PBEsol, with the gap widened to HSE06's predicts that Cd3Se2S in Cc, #9 has an ion-clamped dielectric constant (Eg increased to the HSE06 value) of 6.0 and a static dielectric constant ε0 with a scissor correction to the HSE06 gap of 9.6. r2SCAN, of the electrons alone, at long wavelengths predicts that Mg2BaS3 in Cmcm, #63 has a birefringence magnitude of 0.020 and a real part of the refractive index of 2.166. r2SCAN+U gives MnTeO4 in P2/c, #13 a net magnetization of 0.00 Bohr magnetons per atom. hybrid DFT (HSE06) predicts that Sn3Ti2O10 in P-421m, #113 has a calculated min. direct gap of 3.37 eV and a calculated band gap with SOC of 3.38 eV. Boltzmann equation in r2SCAN, with S's mass set to 79 gives Zn4SeS3 in P-43m (temperature: 300, mass of: S, mass: 79.0) a r2SCAN Boltzmann-transport lattice thermal conductivity κ_lat at 300 K, averaged over x, y and z, with the mass of one element artificially changed of 20.34 W/m·K, a lattice thermal conductivity along the most conductive direction at 300 K (BTE, r2SCAN, atomic mass of one element changed) of 20.34 W/m·K, a r2SCAN BTE phonon thermal conductivity κph in the direction of poorest heat conduction at 300 K, with one element assigned a different mass of 20.34 W/m·K, a lattice thermal conductivity anisotropy κ_max/κ_min at 300 K with one element's mass changed (BTE, r2SCAN) of 1.00, a direction-averaged κL at 300 K without isotope scattering (r2SCAN phonon BTE, modified atomic mass for one element) of 21.45 W/m·K and a mean relative phonon linewidth at 300 K (BTE, r2SCAN, one element's mass changed) of 0.77 %. Boltzmann equation in r2SCAN predicts that InBaGeF in P3m1, #156 (temperature: 300, grain: 20) has a directionally averaged lattice thermal conductivity κL at 300 K from the r2SCAN phonon BTE of 1.60 W/m·K, a minimum over directions of the lattice thermal conductivity κl at 300 K from r2SCAN Boltzmann transport of 0.99 W/m·K, a max/min LTC anisotropy at 300 K (DFT-r2SCAN + BTE) of 1.92, an average phonon linewidth-to-frequency ratio at 300 K from the Boltzmann transport equation with r2SCAN of 5.67 %, a ratio of coherence conductivity κc to total lattice thermal conductivity κL at 300 K (BTE with the r2SCAN functional) of 7.46 % and a r²SCAN κl,avg at T = 300 K and grain size d = 20 nm of 0.959 W/m·K. DFT (r2SCAN) gives Ir7Sc4Si6 in Im-3m, #229 a rigidity modulus of 123 GPa and a tensile modulus of 306 GPa. DFT-PBEsol predicts that NpLi4O5 in I4/m, #87 (temperature: 300) has a four-phonon scattering fraction for heat-carrying phonons at 300 K (BTE, PBEsol) of 10.0 % and a Λ50 (PBEsol phonon BTE, 300 K) of 23.1 nm. DFT (r2SCAN) predicts that the (110) face of Sn7Ru3 in Im-3m, #229 has a surface energy of 1.14 J m-2. hybrid DFT (HSE06) predicts that InNaSi2O6 clinopyroxene has a calculated min. direct gap of 5.81 eV. r2SCAN, for one domain at 0 K gives AlGd3O6 in Cmc21, #36 an absolute c-axis piezoelectric strain coefficient d33 of 1.3 pC/N. r2SCAN+rVV10 predicts that NiLa3Cl3 in I4132, #214 has an average volume per atom of 28.6 Å³/atom. Boltzmann equation in PET-MAD, on a structure that the potential relaxed and DFT didn't predicts that SnSc4Ge2O12 in P-1, #2 (temperature: 300, grain: 20) has an average lattice thermal conductivity at 300 K for a grain size of 20 nm (BTE, machine-learning potential) of 2.23 W/m·K. r2SCAN+rVV10 gives cesium magnesium iodide (CsMgI3) in P63/mmc, #194 a calculated min. direct gap of 3.73 eV. In the lab, it shows a band gap of 4.8 eV (CsNiCl3 type, approximate value). r2SCAN+rVV10 gives ZnCu2SiTe2S2 in C2, #5 a calculated energy band gap of 1.13 eV. hybrid DFT (HSE06) gives AlHg2CuTe4 in I-4, #82 (temperature: 300) a κL along c at 300 K (HSE06, phonon BTE) of 1.63 W/m·K. DFT (r2SCAN) predicts that the (10-1) surface of Ho3Tm2S6 in C2/m has a vacuum work function of 2.56 eV. DFT (r2SCAN) gives Al3Ag in Pmmn, #59 a net magnetization of 0.00 Bohr magnetons per atom. phonons at Γ and the response to a field (r2SCAN) predicts that HgAg2GeSe2S2 in C2, #5 has an εs (AMSET input) of 15.6 and an effective polar-optical-phonon (POP) energy of 14 meV. DFT (r2SCAN) predicts that RuCr5V6 in Immm, #71 has a mass density of 7.19 g/cc, an energy relative to the most stable decomposition products of 32 meV per atom, an atomization energy per atom of 4.41 eV per atom and a D(EF) of 0.72 per eV per atom. Boltzmann equation in r2SCAN predicts that lithium calcium germanate (Li2CaGeO4) in I-42m, #121 has a ratio of coherence conductivity κc to total lattice thermal conductivity κL at 300 K (BTE with the r2SCAN functional) of 4.53 %, a max/min LTC anisotropy at 300 K (DFT-r2SCAN + BTE) of 1.55, a minimum over directions of the lattice thermal conductivity κl at 300 K from r2SCAN Boltzmann transport of 5.70 W/m·K, an average phonon linewidth-to-frequency ratio at 300 K from the Boltzmann transport equation with r2SCAN of 1.89 %, a directionally averaged lattice thermal conductivity κL at 300 K from the r2SCAN phonon BTE of 7.79 W/m·K and a r²SCAN κl,avg at T = 300 K and grain size d = 20 nm of 4.08 W/m·K. DFT (r2SCAN) gives Ti4N5 in I4/m, #87 an electrical resistivity of a square nanowire 8 nm wide at 300 K (r2SCAN, with any SOC correction) of 79.7 micro-ohm cm, an electron Drude lifetime τD at T = 300 K from r2SCAN, with spin–orbit correction if any of 5.1 fs, a Ziman resistivity ρe-ph at T = 77 K (r²SCAN plus SOC correction, if any) of 10.18 micro-ohm cm, a ħω_p (r2SCAN, incl. any SOC correction) of 3.56 eV, a d ln ρe-ph/dT at T = 300 K (r2SCAN, SOC-corrected where applicable) of 0.408 % per K and a ratio of the largest to the smallest principal resistivity of 1.33. DFT (r2SCAN) predicts that the (116) surface of NiAl2 in I4/mmm (no spin) has a vacuum work function of 4.57 eV. r2SCANh gives La3AlO6 in Cmc21 an ion-clamped dielectric constant of 3.69, a frequency of the lowest Γ-point optical mode of 67 cm^-1 and a frequency of the highest optical mode at the Γ point (LO–TO splitting included) of 768 cm^-1.